Calculated properties

## Gd3CuGeS7 in P63
r²SCAN results
Gd c-axis RMS displacement at 298 K: 0.094 Å
square root of the mean-square displacement (MSD) of Gd along an axis normal to c at 298 K: 0.084 Å
Cu c-axis RMS displacement at 298 K: 0.139 Å
square root of the mean-square displacement (MSD) of Cu along an axis normal to c at 298 K: 0.089 Å
Ge c-axis RMS displacement at 298 K: 0.073 Å
square root of the mean-square displacement (MSD) of Ge along an axis normal to c at 298 K: 0.085 Å

## BiRhSe in P213, p-type transport
r2SCAN+SOC results
remark: The undoped crystal's own electrons and holes change the coefficient by 10 μV/K or more up to 10¹⁸ per cm³ at 300 K, up to 10¹⁹ at 600 K and up to 10²⁰ at 900 K, and the second set's often at heavier doping and lower temperature too. Those values hang on the gap, and on giving electrons and holes the same relaxation time. r2SCAN usually makes a gap too narrow. HSE06 gives these bands a gap of 0.54 eV
maximum PF/τ at room temperature: 15 ×10¹⁰ W/(m K² s)
maximum PF/τ at 600 K: 39 ×10¹⁰ W/(m K² s)
maximum PF/τ at 900 K: 52 ×10¹⁰ W/(m K² s)

## SrAl2C2 in P-3m1
r²SCAN results
average on-site force constant of Sr: 115 N/m
average on-site force constant of Al: 232 N/m
average on-site force constant of C: 197 N/m

## kesterite Cu2ZnSnS4, S(2p3/2) photoemission peak
HSE results
core-level binding energy referenced to the VBM: 161.33 eV

## ZnS in P3m1
r²SCAN results
maximum Pockels coefficient r_max: 2.07 pm/V
(n³r)_max: 26.2 pm/V
maximum electro-optic figure of merit n³r/ε (ε along the field): 3.06 pm/V

## Ba2MgAs2 in Cmc21
r2SCAN+rVV10 results
cV(298 K): 0.267 J/g·K

## ThGa2 in I41/amd
HSE06+SOC results
intrinsic thermopower at room temperature with a scattering rate proportional to the density of states: -15 uV/K
intrinsic thermopower at 600 K with a scattering rate proportional to the density of states: 13 uV/K
intrinsic thermopower at 900 K with a scattering rate proportional to the density of states: 27 uV/K

## Mg3CdTe4 in P-43m
r2SCAN+rVV10 results
cV(298 K): 0.272 J/g·K

## PbGe(PO4)2 in C2/c, holes
r2SCAN+SOC results
thermoelectric power at room temperature and a carrier density of 1e+18 cm⁻³: 600 uV/K
thermoelectric power at room temperature and a carrier density of 1e+19 cm⁻³: 402 uV/K
thermoelectric power at room temperature and a carrier density of 1e+20 cm⁻³: 213 uV/K
thermoelectric power at room temperature and a carrier density of 1e+21 cm⁻³: 73 uV/K

## Ca2N2F in C2/c
r²SCAN results
√⟨u²⟩ per Cartesian component for Ca at 298 K: 0.089 Å
√⟨u²⟩ per Cartesian component for N at 298 K: 0.091 Å
√⟨u²⟩ per Cartesian component for F at 298 K: 0.113 Å

## Ca2InVO6 in P21/c, electrons as charge carriers
HSE06+SOC results
thermoelectric power at 900 K and a carrier density of 1e+18 cm⁻³: -840 uV/K
thermoelectric power at 900 K and a carrier density of 1e+19 cm⁻³: -642 uV/K
thermoelectric power at 900 K and a carrier density of 1e+20 cm⁻³: -444 uV/K
thermoelectric power at 900 K and a carrier density of 1e+21 cm⁻³: -254 uV/K

## Nb2C in P-3m1, holes
r2SCAN+SOC results
remark: The undoped crystal's own electrons and holes change the coefficient by 10 μV/K or more up to 10²¹ per cm³ at 300 K, up to 10²¹ at 600 K and up to 10²¹ at 900 K, and the second set's often at heavier doping and lower temperature too. Those values, of which some even have their sign reversed, hang on the overlap, and on giving electrons and holes the same relaxation time. r2SCAN can close a real gap. HSE06 gives these bands no gap
thermoelectric power at 900 K and a carrier density of 1e+18 cm⁻³: -42 uV/K
thermoelectric power at 900 K and a carrier density of 1e+19 cm⁻³: -41 uV/K
thermoelectric power at 900 K and a carrier density of 1e+20 cm⁻³: -41 uV/K
thermoelectric power at 900 K and a carrier density of 1e+21 cm⁻³: -30 uV/K

## La7Mo7O30 in R-3
PBEsol+U results
εs: 29

## Y3AlO6 in R-3
r²SCAN results
cell volume per atom: 13 Å3/atom

## MgHgZn2Se4 in I-42m
r2SCAN+rVV10 results
Mg-projected ⟨ωph⟩: 257 cm^-1
Hg-projected ⟨ωph⟩: 62 cm^-1
Zn-projected ⟨ωph⟩: 142 cm^-1
Se-projected ⟨ωph⟩: 152 cm^-1

## MgCdZn2O4 in I-42m
r2SCAN+SOC results
Sa (undoped, 900 K): -585 uV/K
intrinsic c-axis thermopower at 900 K: -618 uV/K

## Ca6RuN5 in Cmcm
HSE results
high-frequency dielectric constant ε∞: 5.44
refractive index: 2.33
birefringence Δn: 0.146
R (below Eg): 0.160
electronic dipole polarizability: 29.9 Å³ per formula unit

## NaH in Fm-3m, electrons
r2SCAN+SOC results
thermoelectric power at room temperature and a carrier density of 1e+18 cm⁻³: -549 uV/K
thermoelectric power at room temperature and a carrier density of 1e+19 cm⁻³: -352 uV/K
thermoelectric power at room temperature and a carrier density of 1e+20 cm⁻³: -167 uV/K
thermoelectric power at room temperature and a carrier density of 1e+21 cm⁻³: -46 uV/K

## BaPt(PO4)2 in C2/m
r²SCAN results
average on-site force constant of Ba: 83 N/m
average on-site force constant of Pt: 728 N/m
average on-site force constant of P: 964 N/m
average on-site force constant of O: 353 N/m

## Rb3Ag3P2 in R-3m, 300 K
r2SCAN+rVV10 results
κL along a: 0.94 W/(m·K)
lattice thermal conductivity along [010]: 0.94 W/(m·K)
lattice thermal conductivity along the c axis: 0.85 W/(m·K)

## La3BiO7 in Cmcm, electrons as charge carriers
HSE06+SOC results
thermoelectric power at 600 K and a carrier density of 1e+18 cm⁻³: -547 uV/K
thermoelectric power at 600 K and a carrier density of 1e+19 cm⁻³: -350 uV/K
thermoelectric power at 600 K and a carrier density of 1e+20 cm⁻³: -167 uV/K
thermoelectric power at 600 K and a carrier density of 1e+21 cm⁻³: -50 uV/K

## Ba2SiO2S2 in P21/m, 600 K
r²SCAN results
upper cut-off frequency enclosing 50% of the integrated spectral thermal conductivity κ(ω): 40 cm^-1
upper cut-off frequency enclosing 90% of the integrated spectral thermal conductivity κ(ω): 146 cm^-1

## NaLi3Si6 in Pnma
r²SCAN results
√⟨u²⟩ per Cartesian component for Na at 0 K: 0.075 Å
√⟨u²⟩ per Cartesian component for Li at 0 K: 0.098 Å
√⟨u²⟩ per Cartesian component for Si at 0 K: 0.052 Å

## LiB(OH)4 in Pbca
r²SCAN results
√⟨u²⟩ per Cartesian component for Li at 298 K: 0.118 Å
√⟨u²⟩ per Cartesian component for H at 298 K: 0.157 Å
√⟨u²⟩ per Cartesian component for B at 298 K: 0.096 Å
√⟨u²⟩ per Cartesian component for O at 298 K: 0.113 Å